We ran HSE on In2Ga5As6Sb (space group R3m, no. 160) and found that its calculated E_gap is 0.27 eV.
When Ba5Bi2OS (space group P4/mmm) is calculated with HSE, the calculated E_gap is 1.04 eV.
We ran r²SCAN on Hg3ZnS4 (space group P-43m, no. 215) (remark: doubtful) and found that its Tr(κ_L)/3 at room temperature is 0.735 W/(m·K) and its orientation-averaged phonon thermal conductivity at room temperature for isotopically pure material is 0.739 W/(m·K).
When IrRhPt4Al6 (space group I4/mmm, no. 139) is calculated with r²SCAN, the density is 12.08 g/cm³, the average nearest-neighbor distance is 2.576 Å, the cell parameter a is 4.094 Å, the c lattice constant is 20.29 Å and the average distance from the Ir site to its 8 nearest neighbors is 2.587 Å.